According to PBEsol ΔSCF on r2SCAN geometries, a Zr–Cu defect pair (Zr<sub>Hf</sub>–Cu<sub>i</sub>) in m-hafnium oxide (charge -1, atom: Cu with 4 O at 1.95 to 2.38 Å, 4 Hf at 2.54 to 2.81 Å and 1 Zr at 2.58 Å, part of the defect) (remark: such values missed their lab check, which had only other elements) has a Cu 2p XPS chemical shift vs. Cu on the Hf site (q = -3) of 2.29 eV.
At the HSE06 ΔSCF on r2SCAN geometries level, a Hf–Cu defect pair (Hf<sub>Si</sub>–Cu<sub>i</sub>) in quartz (silica) (No. 154) (charge +1, atom: Cu with 4 O at 2.05 to 2.14 Å, part of the defect) (remark: such values missed their lab check, which had only other elements) shows a Cu 2p XPS chemical shift vs. interstitial Cu (q = +1) of -0.32 eV.